transition-state theory on HSE06-D3(BJ)//r2SCAN+rVV10 predicts that the reaction Mo(CO)2(NO)* + H2 → Mo(CO)(NO)(H2)* + CO on methylated amorphous SiO2 (a model of SiOCH), with 2.8 Si-CH3 and 1.4 OH per nm², carrying the product of O-H* + Mo(MeCp)(CO)2(NO) → O-Mo(CO)2(NO)* + MeCpH (1.45 nm² cell, gas at 10 Pa) (remark: not checked against measurements; a lower path may exist; one patch of a glass that a learned potential made; the slab may have a lower form) has an Arrhenius activation energy for reaction from the adsorbed state (250 °C) of 1.81 eV, a log10[k(250 °C)/s⁻¹] for the adsorbed precursor state reacting of -4.5, a log10 of the reverse rate constant in s⁻¹ at 250 °C of 4.9 and a log10 of the probability of reaction per gas-surface collision at 250 °C of -19.4. transition-state theory on optB88-vdW//r2SCAN+rVV10 gives the reaction N-H* + MoF6 → N-MoF5* + HF on θ-TaN(0001) with 1 ML NH on the next-layer N sites (at a gas pressure of 10 Pa, in a 0.89 nm² simulation cell) (remark: r2SCAN+rVV10 missed its lab check on sticking probabilities; includes a rearrangement of the surface; its electronic state is in doubt) an Arrhenius activation energy for reaction from the adsorbed state (250 °C) of 1.44 eV and a log10[k(250 °C)/s⁻¹] for the adsorbed precursor state reacting of -2.4.